amorphous SiO<sub>2</sub> surface with an OH density of 4.1 nm⁻², reaction O-H* + PH2(tBu) → O-PH(tBu)* + H2 (PH2(tBu) = (tert-butyl)phosphine), 1.45 nm² supercell, gas pressure 10 Pa by transition-state theory on HSE06-D3(BJ)//r²SCAN+rVV10 (remark: r2SCAN+rVV10 missed its lab check on sticking probabilities; one patch of a glass that a learned potential made; the slab has a lower form; with estimated vibrations) => log10(r<sub>net</sub> / s⁻¹) per site at 150 °C, competing reactions neglected -24.8, log10(r<sub>net</sub> / s⁻¹) per site at 250 °C, competing reactions neglected -20.4, log10(r<sub>net</sub> / s⁻¹) per site at 350 °C, competing reactions neglected -17.3, log10(r<sub>net</sub> / s⁻¹) per site at 450 °C, competing reactions neglected -15.0
bare (0001) face of cobalt, reaction Ru(EtCp)2 → Ru(EtCp)* + EtCp* (Ru(EtCp)2 = bis(ethylcyclopentadienyl)ruthenium) at a full inhibitor layer of aniline (bound by aniline → C6H6N* + ½ H2; 2.0 per nm²), less one molecule per cell,, 1.47 nm² supercell, gas pressure 10 Pa by transition-state theory on rev-vdW-DF2//r²SCAN+rVV10 (remark: not checked against measurements; from a constrained structure, not a true saddle; the product can fall back, so it assumes a further step that takes 1 s; the top may be a constrained point on the way into the layer; with estimated vibrations) => log10(r<sub>net</sub> / s⁻¹) per site at 150 °C, competing reactions neglected 3.2, log10(r<sub>net</sub> / s⁻¹) per site at 250 °C, competing reactions neglected 1.1, log10(r<sub>net</sub> / s⁻¹) per site at 350 °C, competing reactions neglected -1.1
amorphous TiO<sub>2</sub> surface with an OH density of 4.1 nm⁻², reaction C5H13O2Si* + H2O → C5H14O3Si + H* at a full inhibitor layer of trimethoxy(propyl)silane (bound by Si(nPr)(OMe)3 + H* → SiC5H13O2* + CH4O; 2.0 per nm²), 1.46 nm² supercell, gas pressure 10 Pa by transition-state theory on rev-vdW-DF2//r²SCAN+rVV10 (remark: r2SCAN+rVV10 missed its lab check on layers' densities and losses; one patch of a glass that a learned potential made; the loss may only thin the layer; the reference surface relaxed to a lower form) => log10(r<sub>net</sub> / s⁻¹) per site at 150 °C, competing reactions neglected -8.7, log10(r<sub>net</sub> / s⁻¹) per site at 250 °C, competing reactions neglected -7.2, log10(r<sub>net</sub> / s⁻¹) per site at 350 °C, competing reactions neglected -6.1, log10(r<sub>net</sub> / s⁻¹) per site at 450 °C, competing reactions neglected -5.3
bare (111) face of copper, reaction C4H10N* + H2O → BuNH2 + OH* at a full inhibitor layer of butylamine (bound by BuNH2 → C4H10N* + ½ H2; 6.1 per nm²), 1.48 nm² supercell, gas pressure 10 Pa by transition-state theory on optB88-vdW//r²SCAN+rVV10 (remark: r2SCAN+rVV10 missed its lab check on layers' densities and losses; an unconfirmed saddle; with estimated vibrations) => log10(r<sub>net</sub> / s⁻¹) per site at 150 °C, competing reactions neglected -2.1, log10(r<sub>net</sub> / s⁻¹) per site at 250 °C, competing reactions neglected -1.1, log10(r<sub>net</sub> / s⁻¹) per site at 350 °C, competing reactions neglected -0.4, log10(r<sub>net</sub> / s⁻¹) per site at 450 °C, competing reactions neglected 0.2
amorphous Al<sub>2</sub>O<sub>3</sub> surface with an OH density of 7.2 nm⁻², reaction O-H* + MoCl5 → O-MoCl4* + HCl at a full inhibitor layer of CF3COOH (bound by CF3COOH + OH* → C2O2F3* + H2O; 3.6 per nm²), 1.11 nm² supercell, gas pressure 10 Pa by transition-state theory on optB88-vdW//r²SCAN+rVV10 (remark: not checked against measurements; one patch of a glass that a learned potential made; the slab has a lower form; with estimated vibrations) => log10(r<sub>net</sub> / s⁻¹) per site at 250 °C, competing reactions neglected -14.2, log10(r<sub>net</sub> / s⁻¹) per site at 400 °C, competing reactions neglected -11.6, log10(r<sub>net</sub> / s⁻¹) per site at 550 °C, competing reactions neglected -9.9
bare Ru(0001), reaction MoO2Cl2 → MoO2Cl* + Cl* at a full inhibitor layer of butanal (bound by butanal → C4H7O* + ½ H2; 3.8 per nm²), less one molecule per cell,, 1.57 nm² cell, gas at 10 Pa by transition-state theory on optB88-vdW//r²SCAN+rVV10 (remark: not checked against measurements; the inhibitors move aside, over an unknown barrier; the product can fall back, so it assumes a further step that takes 1 s; with estimated vibrations) => log10(r<sub>net</sub> / s⁻¹) per site at 250 °C, competing reactions neglected -0.6, log10(r<sub>net</sub> / s⁻¹) per site at 400 °C, competing reactions neglected -0.5, log10(r<sub>net</sub> / s⁻¹) per site at 550 °C, competing reactions neglected -0.4
amorphous Si<sub>3</sub>N<sub>4</sub> with surface densities of 4.3 NH<sub>2</sub> and 4.3 NH per nm², reaction [C7H5O2]* + Ru(EtCp)2 → EtCp* + [C7H5O2]Ru(EtCp) (Ru(EtCp)2 = bis(ethylcyclopentadienyl)ruthenium) at a full inhibitor layer of benzoic acid (bound by PhCOOH + NH2* → C7H5O2* + NH3; 4.3 per nm²), 1.16 nm² supercell, gas pressure 10 Pa by transition-state theory on optB88-vdW//r²SCAN+rVV10 (remark: not checked against measurements; from a constrained structure, not a true saddle; its edge-sharing tetrahedra may be unusually reactive; one patch of a glass that a learned potential made; the final products' energy is unknown; the slab has a lower form; with estimated vibrations) => log10(r<sub>net</sub> / s⁻¹) per site at 150 °C, competing reactions neglected -121.2, log10(r<sub>net</sub> / s⁻¹) per site at 250 °C, competing reactions neglected -98.3, log10(r<sub>net</sub> / s⁻¹) per site at 350 °C, competing reactions neglected -82.7
wurtzite CoO(0001) with 5.7 bridging OH per nm² (a model of cobalt's native oxide), reaction RuCp2 → C10H9Ru* + H* (by C-H scission, and then H2O leaves to the gas, taking the surface's OH with it; RuCp2 = bis(cyclopentadienyl)ruthenium), 1.40 nm² cell, gas at 10 Pa by transition-state theory on rev-vdW-DF2//r²SCAN+rVV10 (remark: this method missed its lab check on sticking probabilities; a higher saddle may lie on the way; an unconfirmed saddle; an upper limit; from a constrained structure, not a true saddle; this method nearly closes the oxide's gap) => log10(r<sub>net</sub> / s⁻¹) per site at 150 °C, competing reactions neglected -0.7, log10(r<sub>net</sub> / s⁻¹) per site at 250 °C, competing reactions neglected -0.4, log10(r<sub>net</sub> / s⁻¹) per site at 350 °C, competing reactions neglected -0.2, log10(r<sub>net</sub> / s⁻¹) per site at 450 °C, competing reactions neglected -0.1
amorphous HfO<sub>2</sub> surface with an OH density of 6.7 nm⁻², reaction O-[C4H12NSi]* + Hf(NMe2)4 → O-Hf(NMe2)3* + [C4H12NSi]NMe2 (Hf(NMe2)4 = tetrakis(dimethylamido)hafnium) at a full inhibitor layer of bis(dimethylamino)dimethylsilane (bound by SiMe2(NMe2)2 + H* → SiC4H12N* + C2H7N; 1.7 per nm²), 1.19 nm² supercell, gas pressure 10 Pa by transition-state theory on HSE06-D3(BJ)//r²SCAN+rVV10 (remark: not checked against measurements; a higher saddle may lie on the way; an unconfirmed saddle; one patch of a glass that a learned potential made; other bonds change too; with estimated vibrations) => log10(r<sub>net</sub> / s⁻¹) per site at 150 °C, competing reactions neglected -21.6, log10(r<sub>net</sub> / s⁻¹) per site at 250 °C, competing reactions neglected -19.0, log10(r<sub>net</sub> / s⁻¹) per site at 350 °C, competing reactions neglected -17.2
bare (100) face of TiN, reaction [C2H6N]* + Ru(chd)(CO)3 → [C2H6N]Ru(chd)(CO)2* + CO (Ru(chd)(CO)3 = tricarbonyl(1,3-cyclohexadiene)ruthenium) at a full inhibitor layer of bis(dimethylamino)dimethylsilane (bound by SiMe2(NMe2)2 → SiC4H12N* + C2H6N*; 1.1 per nm²), less one molecule per cell,, 1.78 nm² supercell, gas pressure 10 Pa by transition-state theory on rev-vdW-DF2//r²SCAN+rVV10 (remark: not checked against measurements; from a constrained structure, not a true saddle; with estimated vibrations) => log10(r<sub>net</sub> / s⁻¹) per site at 150 °C, competing reactions neglected -17.8, log10(r<sub>net</sub> / s⁻¹) per site at 250 °C, competing reactions neglected -14.9, log10(r<sub>net</sub> / s⁻¹) per site at 350 °C, competing reactions neglected -12.8
bare Mo(110), reaction Ru(tmm)(CO)3 → C7H5O3Ru* + H* (by C-H scission; Ru(tmm)(CO)3 = tricarbonyl(trimethylenemethane)ruthenium) at a full inhibitor layer of acetylacetone (enol) (bound by Hacac → C5H7O2* + ½ H2; 3.3 per nm²), less one molecule per cell,, 1.54 nm² cell, gas at 10 Pa by transition-state theory on optB88-vdW//r²SCAN+rVV10 (remark: not checked against measurements; assumes that the H is carried off; with estimated vibrations) => log10(r<sub>net</sub> / s⁻¹) per site at 150 °C, competing reactions neglected -3.7, log10(r<sub>net</sub> / s⁻¹) per site at 250 °C, competing reactions neglected -3.6, log10(r<sub>net</sub> / s⁻¹) per site at 350 °C, competing reactions neglected -3.5
Cu<sub>2</sub>O(100) with bridging OH at an areal density of 5.6/nm², standing in for copper's native oxide, reaction RuO4 → RuO3* + O*, 1.43 nm² supercell, gas pressure 10 Pa by transition-state theory on HSE06-D3(BJ)//r²SCAN+rVV10 (remark: r2SCAN+rVV10 missed its lab check on sticking probabilities; a lower path may exist; a spin crossing wasn't calculated; a structure isn't fully relaxed; an electron probably moves on adsorption; its electronic state is in doubt; the product can fall back, so it assumes a further step that takes 1 s; with estimated vibrations) => log10(r<sub>net</sub> / s⁻¹) per site at 150 °C, competing reactions neglected -11.4, log10(r<sub>net</sub> / s⁻¹) per site at 250 °C, competing reactions neglected -9.4, log10(r<sub>net</sub> / s⁻¹) per site at 350 °C, competing reactions neglected -8.7, log10(r<sub>net</sub> / s⁻¹) per site at 450 °C, competing reactions neglected -9.2
bare (110) face of tungsten, reaction Ru(cymene)(chd) → RuC16H20* + H* + H* (in which further bonds part too; Ru(cymene)(chd) = (1,3-cyclohexadiene)(p-cymene)ruthenium), 1.13 nm² supercell, gas pressure 10 Pa by transition-state theory on rev-vdW-DF2//r²SCAN+rVV10 (remark: this method missed its lab check on sticking probabilities; crowded by its periodic images; from a constrained structure, not a true saddle; other bonds change too; the adsorbed molecule has a nearly broken bond; with estimated vibrations) => log10(r<sub>net</sub> / s⁻¹) per site at 150 °C, competing reactions neglected 3.8, log10(r<sub>net</sub> / s⁻¹) per site at 250 °C, competing reactions neglected 4.1, log10(r<sub>net</sub> / s⁻¹) per site at 350 °C, competing reactions neglected 4.1, log10(r<sub>net</sub> / s⁻¹) per site at 450 °C, competing reactions neglected 4.0